DFT results

We ran r²SCAN on ScFeB4 (Pbam) and found that its absorption cross section per unit volume of a small sphere in water from 400 to 700 nm is 13 μm²/μm³ and its absorption cross section per unit volume of a small sphere in water from 700 to 1350 nm is 5.6 μm²/μm³.
When Y4InSe3 (Cmmm) is calculated with r2SCAN+rVV10, the absorption cross section per unit volume of a small sphere in water from 400 to 700 nm is 25 μm²/μm³ and the absorption cross section per unit volume of a small sphere in water from 700 to 1350 nm is 10 μm²/μm³.
We ran r2SCAN+rVV10 on BiAs3 (Pmm2) and found that its absorption cross section per unit volume of a small sphere in water from 400 to 700 nm is 7.4 μm²/μm³ and its absorption cross section per unit volume of a small sphere in water from 700 to 1350 nm is 2.2 μm²/μm³.
We ran r²SCAN on NaHg (Cmcm) and found that its absorption cross section per unit volume of a small sphere in water from 400 to 700 nm is 38 μm²/μm³ and its absorption cross section per unit volume of a small sphere in water from 700 to 1350 nm is 3.4 μm²/μm³.